DFT results

formula; space group; functional; result
Sc2CoCu; P4/mmm; r2SCAN meta-GGA; "reflectance at 450 nm 41 %; reflectance at 550 nm 45 %; reflectance at 633 nm 43 %; reflectance at 650 nm 43 %"
Hg3Te2Br2; I213; r2SCAN with spin–orbit coupling; "valence-band spin splitting 12 meV; energy separation of the spin-split conduction bands 17 meV"
C16H18O4; P21/c; r2SCAN+rVV10; "electron DOS mass m_de 2.6 m_0; conduction band effective density of states N_c at 300 K 1.1e+20 cm⁻³; E_CB2 − E_CB1 0.05 eV; effective mass of holes 3.3 m_0; m_h* (DOS) 6.0 m_0; valence band effective density of states N_v at 300 K 3.7e+20 cm⁻³"
BaSc2S4; Pnma; r2SCAN meta-GGA; valence-band separation E_v1 − E_v2 0.02 eV
Mg4Ag3Au2; C2/m; r2SCAN meta-GGA; "L* value 90; CIE 1976 a* coordinate 1; color parameter b* 1; C*_ab 1"
Nb4SiC2As; P-6m2; r2SCAN meta-GGA; "As quadrupolar coupling magnitude 32.1 MHz; highest-frequency As NQR line 16.0 MHz"
NbCoNiIn; F-43m; r2SCAN with spin–orbit coupling; "m_orb(Co) for M ∥ [1 −1 1] 0.055 Bohr magnetons; m_orb(Co) for M ∥ [110] 0.060 Bohr magnetons"
CsV2OS2; P4/mmm; r2SCAN meta-GGA; "nearest-neighbour bond length d(V–O) 1.98 Å; nearest-neighbour bond length d(V–S) 2.54 Å; nearest-neighbour bond length d(Cs–S) 3.57 Å"